Computed values

Formula; Space group; Case; Functional; Remark; Result
half-Heusler HfNiSi; -; +1.5% [001] uniaxial strain; PBEsol; -; "strain energy Es 2.474 meV atom⁻¹; uniaxial stress (tension positive) 3.417 GPa"
Cd4Te5Zn; Imm2; under biaxial strain of -3% in the (001) plane; Stillinger-Weber (force field); -; "strain energy Es 12.60 meV atom⁻¹; average in-plane stress (tensile positive) -2.099 GPa"
cotunnite (Cl2Pb); Pnma; +1.6% [100] uniaxial strain; SevenNet-l3i5 (machine-learned potential); -; "strain energy Es 0.427 meV atom⁻¹; uniaxial stress (tension positive) 0.299 GPa"
HgSnN2; R3m; +2.4% uniaxial strain along [11-20]; PET-MAD-S 1.6 (machine-learned potential); -; "strain energy Es 2.280 meV atom⁻¹; uniaxial stress (tension positive) 1.760 GPa"
SnGeSeTe; Pmc21; +2% biaxial strain in the (100) plane; LDA; -; "strain energy Es 3.441 meV atom⁻¹; average in-plane stress (tensile positive) 0.990 GPa"
Mg2O5Zn3; Cm; +1.5% [010]/[001] shear strain; rigid-ion Morse (force field); -; "strain energy Es 0.248 meV atom⁻¹; shearing stress 0.448 GPa"
GaIn2Sb3; Pm; -1.5% [001] uniaxial strain; PET-OMat-S (machine-learned potential); -; "strain energy Es 1.559 meV atom⁻¹; uniaxial stress (tension positive) -0.965 GPa"
Ge3Si; P3m1; +1.5% biaxial strain in (0001), no Poisson relaxation; LDA; -; "strain energy Es 5.943 meV atom⁻¹; average in-plane stress (tensile positive) 2.843 GPa"
Co2CuO2S2; Imma; +1% [001] uniaxial strain; SevenNet-0 (machine-learned potential); doubtful: it relaxed to a cell whose proportions differ from the given one's by over 8%; "strain energy Es 0.399 meV atom⁻¹; uniaxial stress (tension positive) 1.062 GPa"
GeSi3; P2/m; -0.5% [100] uniaxial strain; Tersoff (force field); -; "strain energy Es 0.267 meV atom⁻¹; uniaxial stress (tension positive) -0.828 GPa"
Co2FeNi; P4/mmm; uniaxially strained by +2% along [100], zero transverse strain; PET-OMat-S (machine-learned potential); -; "strain energy Es 3.204 meV atom⁻¹; uniaxial stress (tension positive) 4.582 GPa"
SnWO5; Pm; -1% biaxial strain in the (001) plane; PET-OMat-S (machine-learned potential); -; "strain energy Es 3.200 meV atom⁻¹; average in-plane stress (tensile positive) -3.650 GPa"